## Ge4SeS3, isolated sheet
PBEsol results
remark: doubtful: it includes the strain energy of another functional's geometry
mixing enthalpy ΔH_mix with respect to GeSe and GeS in the same 2D structure: 5.611 meV atom⁻¹

## Ge2SeS, isolated sheet
PBEsol results
mixing enthalpy ΔH_mix with respect to GeSe and GeS in the same 2D structure: 5.975 meV atom⁻¹